Calculated properties

Formula  Space group  Functional  Calculated band gap [eV]
PtHf3Se8  P-3m1  optB86b-vdW  0.22